Computed values

r2SCAN+rVV10 gives Ra$_4$CrSe$_5$ [P4/nmm, #129] a volume of 35.1 Å^3/atom.

DFT (r2SCAN) gives LiFeSe2 [Pc] a volume of 22.4 Å^3/atom.

DFT-PBE gives AgAuF$_8$ [P$\bar{1}$, #2] a formation energy from the elements of -0.89 eV atom⁻¹.

hybrid DFT (HSE06) predicts that Na$_3$MoO$_3$F$_3$ [R3, #146] has a theoretical band gap of 5.59 eV.

DFT (r2SCAN) predicts that K$_7$CuF$_9$ [P4/mmm, #123] has a largest local moment of 0.70 μB, a μ_0M_s of 0.00 T and a FM stabilisation energy against the most favourable competing order of -27 meV per magnetic atom.

r2SCAN+U fit to orders, Monte Carlo gives MnB$_2$O$_4$ [C2/c, #15] (transition: Néel) a Néel temperature from energy mapping of 36 K.

DFT (r2SCAN) predicts that PbMg(CO$_3$)$_2$ [R$\bar{3}$, #148] has a bulk modulus B$_0$ of 91 GPa.

DFT (r2SCAN) gives Mn$_2$RuOs [Fm$\bar{3}$m, #225] a largest local moment of 3.32 μB, a μ_0M_s of 1.34 T, an absolute value of the spin polarization at E$_F$ of 73 % and a FM stabilisation energy against the most favourable competing order of 61 meV per magnetic atom.

PBEsol+DMFT at 600 K gives K$_2$FeO$_3$ [Cmcm, #63] (double counting: following, kelvin: 600) a proportion of states on the magnetic ions at that gap's poorer edge of 0.0 %.

DFT (r2SCAN) predicts that UTa$_2$NbC$_4$ [R$\bar{3}$m, #166] (remark: the magnetic order is undecided) has a net magnetization of 0.17 μB/atom.

hybrid DFT (HSE06) gives AuSiP [P213] a theoretical band gap of 1.43 eV.

DFT (r2SCAN) gives cubic cesium antimonide a volume of 49.0 Å^3/atom.